Calculated properties

With HSE06-D3(BJ) on r2SCAN+rVV10 geometries, we obtain for an anti-aligned MgCl<sub>2</sub>-on-ZrS<sub>2</sub> bilayer in the AbC AcB registry (stacking listed bottom to top, anions in uppercase, layers strained to a common in-plane lattice constant) (remark: not checked against measurements) an electrostatic potential jump from the vacuum below to the vacuum above of 54.8 mV.
With PBEsol on r2SCAN geometries, we obtain for Fe migration by the vacancy mechanism in RuSi (space group Pm-3m) (on Si's site, paired with a vacancy of Si, rich limits set by the pure elements or spontaneous vacancies, ignoring other compounds) (remark: the same calculation in r2SCAN missed its lab check; diffusion in real samples may be far faster) an activation energy of diffusion with equilibrium vacancies, Ru-rich of 3.18 eV and an activation energy of diffusion with equilibrium vacancies, Si-rich of 4.10 eV.
With PBEsol ΔSCF on r2SCAN geometries, we obtain for a Zr atom (bonded to 7 O at 2.05 to 2.34 Å; 3.5 Å from the defect's centre; 3.2 Å into the monoclinic ZrO2(010) from the electrode's outer plane) at Y on Zr's site (2.9 Å into the monoclinic ZrO2(010) from the electrode's outer plane) in a stack of TiN(001)/m-ZrO<sub>2</sub>(010)/TiN(001) stack with 5.5 extra O atoms per nm² (remark: atoms' shifts narrowly missed their lab check; one small model of the interface; a final state screened by an electron from the metal, up to 1 eV under the poorly screened one; the oxide's binding energies are probably too high) a Zr 3d binding-energy shift from gaseous ZrF<sub>4</sub> (Fermi-level reference for the solid, vacuum-level reference for the gas) of -8.94 eV.
Calculations on an O atom (bonded to 4 In; 3.93 Å from the defect) at interstitial H (charge +1; as a hydroxyl; nearest metals Zn at 2.2 Å, In at 2.6 Å, In at 2.7 Å, In at 2.7 Å and In at 2.9 Å) in amorphous ternary oxide containing indium and zinc in a mole ratio of 1 to 1 with LAK on r2SCAN geometries (remark: such values missed their lab check; a learned potential made the glass) yield a ¹⁷O quadrupolar coupling constant C_Q of -2.17 MHz.
Calculations on Cu on Hf's site in monoclinic HfO2 (space group P21/c) (charge -2, 1 unpaired electron, Cu relaxed off the site) with DFT-PBEsol yield a Cu self-force constant along the softest principal axis of 4.1 eV/Å², a middle eigenvalue of the on-site force-constant matrix of Cu of 14.5 eV/Å² and an on-site force constant of Cu along the stiffest direction of 19.4 eV/Å².
Calculations on Cu<sub>i</sub> in orthorhombic lead zirconium oxide (PbZrO<sub>3</sub>) (space group Pbam) (using elemental reference phases for the atomic chemical potentials) with DFT-HSE06 (remark: a lower state may be missing; not checked against measurements) yield an E<sub>form</sub> (E<sub>F</sub> at midgap) of 1.23 eV, a ground-state defect charge for E<sub>F</sub> − E<sub>V</sub> = E<sub>g</sub>/2 of 1 e, a defect formation energy at the valence band maximum (q = +3) of -2.81 eV, a defect formation energy at the valence band maximum (q = +2) of -2.24 eV, a defect formation energy at the valence band maximum (q = +1) of -0.73 eV and a defect formation energy at the valence band maximum (q = -1) of 6.17 eV.
Calculations on the reaction O-H* + O-SiCl3* → (O)2SiCl2* + HCl (later ligand exchange; following O-H* + SiCl4 → O-SiCl3* + HCl; the grafted Si is bonded to one O of the surface) on OH-terminated α-cristobalite SiO<sub>2</sub>(101), 4.9 single SiOH/nm² (1.63 nm² slab cell) with transition-state theory on rev-vdW-DF2//r2SCAN+rVV10 (remark: r2SCAN+rVV10 missed its lab check on barriers) yield a log10(k/s⁻¹) at 100 °C of -5.8, a log10(k/s⁻¹) at 200 °C of -2.2, a log10(k/s⁻¹) at 300 °C of 0.2 and a log10(k/s⁻¹) at 400 °C of 1.9.
With DFT-PBEsol, we obtain for interstitial B at the Σ5 (210)[001] symmetric tilt grain boundary in CsCl-type NiAl (boundary decorated with one B atom per 0.37 nm², elongated along its normal at 0 K with the cross-section held fixed, bicrystal cell of 88 sites, smallest width 5.7 Å, interboundary distance 14 Å) (remark: not checked against measurements; usually a few % past an instability) an ideal tensile strength (maximum normal stress) of 20.2 GPa.
With r2SCAN+rVV10, we obtain for a gain peak (mostly the antisymmetric deformation of CH3 bonded to N; the higher in wavenumber of 2 such) in the infrared difference spectrum (after less before, reacting groups only, field normal to the surface, 20 cm-1 line width) of the step Ti(NMe2)4 → Ti(NMe2)3* + NMe2* on Ir(111) with no preadsorbed species (lateral cell size 1.0 nm²) (remark: such values missed their lab check in r2SCAN+rVV10; the product may have lower forms) a harmonic frequency ω of 1485 cm⁻¹.
With rev-vdW-DF2//r2SCAN+rVV10, we obtain for the reaction Ge* + 2 BCl3(g) → [2 B in Ge's place, with 2 Cl adsorbed]* + GeCl4(g) at a top Ge atom (originally bonded to 5 O) on bare rutile-phase GeO<sub>2</sub>(110) slab (lateral cell area of 1.43 nm²) (remark: not checked against measurements; sensitive to the slab's thickness) a conversion reaction energy of -2.80 eV.
Calculations on the band of the antisymmetric Hf-N stretch of N bonded to two C and Hf (mixed with the skeletal bend at N bonded to two C and Hf; rock of CH3 bonded to N; one mode per cell) at the reacting site after the step Hf(NMe2)4 → Hf(NMe2)3* + NMe2* on Ru(0001) + 1/4 ML O (hcp hollows, 2×2) (lateral cell size 1.0 nm²) with DFT-PBEsol (remark: not checked against measurements; the product may have lower forms) yield an IR intensity per cell with the field normal to the surface of 1.4 km/mol.
With PBE0-D3(BJ)/SMD//B3LYP-D4, we obtain for Zr–O bond cleavage in Zr(OH)<sub>3</sub>-OZr(OH)<sub>3</sub> (a cluster model of ZrO<sub>2</sub>) by HF together with H<sub>3</sub>O⁺ in aqueous solution (via initial addition of the incoming ligand to the metal, 1 M etchant as a preformed complex, 3 added explicit waters) (remark: this method missed its lab check; includes the metal's uptake of water; the metal may hold too few waters; forms with a further bridge, which can be much lower, were left out) a Gibbs free energy of the first intermediate (bond intact, new non-water ligand on the metal) relative to the separated reactants at 25 °C of -141.3 kJ/mol, a free energy of the second transition state (2 hydrogen transfers) with respect to the isolated reactants at 25 °C of -104.7 kJ/mol, a G<sub>rel</sub> of intermediate 2 after coordination of a new non-water ligand to the metal and before bond cleavage (25 °C, reference: separated reactants) of -145.0 kJ/mol and a TS3 free energy vs. free reactants (Zr-O bond rupture, 25 °C) of -102.3 kJ/mol.
With r2SCAN+rVV10, we obtain for single Cd atom on freestanding 1H-MoSe<sub>2</sub> monolayer with two adjacent Se column vacancies (four Se atoms missing) (in its adsorbed configuration) (remark: this method missed its lab check) a perpendicular distance from the mid-plane of the sheet of 2.04 Å.
With rev-vdW-DF2, we obtain for the reaction CO* → C* + O* on Mo(110) precovered with 8.9 Cl per nm² (1.12 nm² cell) (remark: not checked against measurements; the surface itself rearranges; the layer rearranges into a higher form than its reference, and a lower one may exist) an energy change of the surface reaction, each species adsorbed on its own of -1.44 eV.
Calculations on near-interface Se_Si in the SiO<sub>2</sub>/Si(001) system (3.7 Å from interface 1 on the Si side) with DFT-HSE06 (remark: one site in one model; shallow levels aren't counted) yield a most stable defect charge state with the Fermi energy at the top of the silicon valence band of 2 e and a stable charge state with the Fermi level at the conduction band minimum of Si of 0.00 e.
With DFT-PBEsol, we obtain for the band of the Si-O stretch of O bonded to three Al and Si (mixed with the symmetric Al-O stretch of O bonded to three Al and Si; one mode per cell) at the reacting site after the step SiMe3(NMe2) → SiMe3* + NMe2* on pristine α-Al<sub>2</sub>O<sub>3</sub>(0001) (lateral cell size 1.4 nm²) (remark: not checked against measurements; other bonds also changed, which the equation doesn't show; the product may have lower forms; less sure, as it couples to atoms that were held) an IR intensity per cell with the field normal to the surface of 130 km/mol.
With r2SCAN with half a core hole, we obtain for an O atom (neighbours Ga at 1.94 Å (which has 5 O), Ga at 1.95 Å (5 O), Ga at 2.15 Å (5 O), In at 2.18 Å (5 O); 2.49 Å from the defect) at an O vacancy (charge 0; the missing O was bonded to 1 In and 2 Ga; nearest metals Ga at 1.5 Å, Ga at 1.5 Å, In at 2.3 Å, Ga at 2.7 Å and Ga at 3.5 Å) in a-InGaZnO (In:Ga:Zn = 2:3:1) (spectrum broadened by 1 eV, photon energies calibrated using the experimental ZnO peak) (remark: such values missed their lab check; a learned potential made the glass) an onset energy of the oxygen K-edge NEXAFS spectrum at the 0.25 Mb level of 532.09 eV, an O K-edge XAS centroid (528–548 eV) of 539.16 eV, a photon energy of the 1st of 2 absorption maxima at the oxygen K edge of 535.3 eV and an O K-edge XAS peak position (peak 2 of 2) of 540.9 eV.
With transition-state theory with Eckart tunneling on ωB97M-V//ωB97X-D3(BJ), we obtain for the gas-phase abstraction Rh(C2H4)2(acac) + O → Rh(CH3C(O)CHC(CH2)O)(C2H4)2 + OH (acac: acetylacetonate) (remark: not checked against measurements) a log10 of the reaction efficiency k/k<sub>coll</sub> at 100 °C in the high-pressure limit of -4.8, a log10 of the reaction efficiency k/k<sub>coll</sub> at 200 °C in the high-pressure limit of -4.5, a log10 of the reaction efficiency k/k<sub>coll</sub> at 300 °C in the high-pressure limit of -4.2 and a log10 of the reaction efficiency k/k<sub>coll</sub> at 400 °C in the high-pressure limit of -3.9.
Calculations on the band of the wag of NH2 bonded to Hf and Si (mixed with the twist of NH2 bonded to Hf and Si; the higher in wavenumber of 2 such; one mode per cell) at the reacting site before the step N-HfCl2(NH2)* + NH3 → N-HfCl(NH2)2* + HCl (earlier: HfCl4 binds at N-H and loses Cl as HCl, then NH3 replaces the grafted group's Cl with NH2, releasing HCl) on β-Si<sub>3</sub>N<sub>4</sub>(0001) with 6.0 NH<sub>2</sub>/nm² and 6.0 NH/nm² (lateral cell size 1.5 nm²) with DFT-PBEsol (remark: such values missed their lab check in r2SCAN+rVV10) yield a harmonic frequency ω of 978 cm⁻¹.
Calculations on gaseous AlH2 (name: aluminium dihydride) with binary-encounter-Bethe (BEB) theory on G0W0 levels//ωB97X-D3(BJ) (remark: not checked against measurements) yield a ⟨σ<sub>ion</sub> v⟩ for Maxwellian electrons at kT_e = 2 eV of 4.4e-16 m³/s, a ⟨σ<sub>ion</sub> v⟩ for Maxwellian electrons at kT_e = 3 eV of 2.5e-15 m³/s, a ⟨σ<sub>ion</sub> v⟩ for Maxwellian electrons at kT_e = 5 eV of 1.2e-14 m³/s and a ⟨σ<sub>ion</sub> v⟩ for Maxwellian electrons at kT_e = 10 eV of 4.8e-14 m³/s.
Calculations on gaseous MoCl5 in the saturated vapor over solid Mo2Cl10 (molecular crystal, space group P21/c, Z = 4 in the primitive cell) with PBE0-D4//rev-vdW-DF2 (remark: the same calculation in rev-vdW-DF2 missed its lab check on differences between like compounds; melting and decomposition are ignored; the crystal's vibrations may need more k-points; the crystal's electronic state is unsure) yield an equilibrium mole fraction at the temperature corresponding to a vapor pressure of 1 mmHg of 1.
Calculations on the aqueous equilibrium [ReO3(OH)(H2O)] + C3H4O4 ⇌ [ReO3(C3H3O4)(H2O)2] (ligand, in any protonation state: malonate) with PBE0-D3(BJ)/SMD//B3LYP-D4 with 12 explicit outer waters (remark: not checked against measurements, and ωB97M-V/SMD's mean absolute error on binding constants is 2.5 log units; a species may have a lower form) yield a logarithmic equilibrium constant log K at 25 °C of -4.6.
Calculations on gaseous Cu(OMe)2 (name: dimethoxocopper) with G0W0@ωB97X-D3(BJ)//ωB97X-D3(BJ) (remark: not checked against measurements) yield an electron binding energy of occupied level 1, numbered downward from the highest with degenerate levels taken together of 9.4 eV, an electron binding energy of occupied level 2, numbered downward from the highest with degenerate levels taken together of 9.8 eV, an electron binding energy of occupied level 3, numbered downward from the highest with degenerate levels taken together of 10.0 eV, an electron binding energy of occupied level 4, numbered downward from the highest with degenerate levels taken together of 10.7 eV, an electron binding energy of occupied level 5, numbered downward from the highest with degenerate levels taken together of 10.8 eV and an electron binding energy of occupied level 6, numbered downward from the highest with degenerate levels taken together of 11.0 eV.
Calculations on the Cd<sub>Ga</sub>–Mg<sub>Ga</sub> pair in gallium(III) phosphide (GaP) (lowest-energy structure taken separately for each charge) with DFT-r2SCAN (remark: not checked against measurements) yield a charge-state -1 relaxation volume, Fermi level pinned to the valence band edge of 16.0 Å³, a relaxation volume in charge state -1 with the Fermi level at the conduction band minimum of 19.0 Å³, a (dE_f/dε_∥)_min over orientations, (001) biaxial strain, tension positive, q = -1, E<sub>F</sub> = E<sub>VBM</sub> of -123 meV/%, a largest (most positive) strain derivative of the formation energy among defect orientations, (001) biaxial tension, charge state -1, Fermi level at the valence band maximum of -57 meV/%, a dE_f/dε for uniaxial stress ∥ [110] (ε > 0 in tension, q = -1, E<sub>F</sub> = E<sub>VBM</sub>, min. over orientations) of -71 meV/% and a strain coefficient of the formation energy (tension positive) for uniaxial loading along [110] with free lateral relaxation, most positive over orientations, charge -1, Fermi level at E<sub>V</sub> of 15 meV/%.
With r2SCAN on HSE06 geometries, we obtain for substitutional Au complexed with a vanadium interstitial defect in elemental silicon (Si) (charge state 0, S = 1, approximately C_3v symmetry) an integrated spin density summed over all Au sites of -0.12 electrons, an integrated spin density summed over all Si sites of 0.03 electrons and an integrated spin density summed over all V sites of 2.09 electrons.
With harmonic transition-state theory on rev-vdW-DF2, we obtain for the Si<sub>2</sub>H<sub>6</sub>(a) + I(a) → SiH<sub>3</sub>SiH<sub>2</sub>(a) + HI(a) step on the Si termination of HfSi(210) (axis lengths b < c < a) (remark: this method missed its lab check on barriers; an adsorbate has partly split; the barrier may be too low, as DFT didn't follow the whole path; the barrier may be far too high, as the path may not begin at the reactant's lowest pose) a log10(k<sub>f</sub>/s⁻¹) at 200 °C, per site at unit coverages of -4.2, a log10(k<sub>f</sub>/s⁻¹) at 300 °C, per site at unit coverages of -1.0, a log10(k<sub>f</sub>/s⁻¹) at 400 °C, per site at unit coverages of 1.3 and a log10(k<sub>rev</sub>/s⁻¹) at 300 °C, per site at unit coverages of 7.9.
With RPBE//rev-vdW-DF2, we obtain for the loss of one H atom from adsorbed CH<sub>2</sub>C(O)CHC(CH<sub>2</sub>)O to the Rh(100) surface, leaving CH<sub>2</sub>C(O)CHC(CH)O* and H* a transition-state energy relative to the adsorbed reactant of 0.78 eV.
Calculations on an O atom (bonded to 3 In and 1 Ga at 1.84 to 2.34 Å) in amorphous In-Ga-Zn oxide (In:Ga:Zn = 1:2:1) (defect-free, quenched sample 6) with r2SCAN with semicore states (remark: such values missed their lab check; a learned potential made the glass) yield a ¹⁷O quadrupolar coupling constant C_Q of 3.05 MHz.
With DLPNO-CCSD(T)/CBS//B3LYP-D4 plus ωB97M-V/SMD solvation, we obtain for Si-Cl cleavage in Si(SiH<sub>3</sub>)<sub>3</sub>-Cl by F⁻ (halogen-etched Si cluster model, aqueous) (cluster-continuum, 1 added explicit waters, etchant at 1 M, addition–elimination via an adduct) (remark: this method missed its lab check; rough, as its top isn't a saddle; with so few waters the barrier may be far off) a ΔG‡ at 25 °C (maximum rise in G from the reactants or any prior minimum) of 26.8 kJ/mol and a log10 of the reaction rate per bond in 1/s from the Eyring equation at 25 °C with 1 M etchant of 8.1.
With PBE0-D3(BJ)//ωB97X-D3(BJ), we obtain for the insertion reaction BBr<sub>3</sub> + SiF<sub>2</sub> → BBr<sub>2</sub>SiBrF<sub>2</sub> in the gas phase (remark: the same calculation in ωB97M-V missed its lab check on activation energies) a 298 K activation enthalpy for the singlet channel measured from the separated-reactant asymptote of -5.0 kJ/mol.
Calculations on an O atom (bonded to 2 Ga and 1 Zn; 3.43 Å from the defect) at an O vacancy holding two H (charge +2; as one H on metal and a hydroxyl; the missing O was bonded to 2 Ga and 1 Zn; nearest metals Zn at 1.7 Å, Ga at 1.8 Å, Ga at 3.1 Å, Ga at 3.3 Å and Ga at 3.3 Å) in amorphous ternary oxide containing gallium and zinc in a mole ratio of 2 to 1 with LAK on r2SCAN geometries (remark: such values missed their lab check; a learned potential made the glass; includes a lasting rearrangement of the glass) yield a ¹⁷O quadrupolar coupling constant C_Q of 4.58 MHz.
With DFT-r2SCAN, we obtain for an O atom (neighbours Ga at 1.84 Å (which has 4 O), Ga at 1.88 Å (5 O), Ga at 1.93 Å (5 O)) in a-InGaZnO (In:Ga:Zn = 1:4:1) (quenched sample no. 8, free of defects) (remark: not checked against measurements; a learned potential made the glass) an initial-state ΔBE(O 1s) vs. the O mean in the defect-free film of -0.03 eV.